DFT results

Ca$_3$At$_2$I$_4$ [P-1, no. 2] | r²SCAN-L (remark: doubtful: it includes the strain energy of another functional's geometry) | energy of mixing ΔE$_{mix}$ (reference states: CaAt$_2$ and CaI$_2$, both in space group P-3m1): 0.683 meV per atom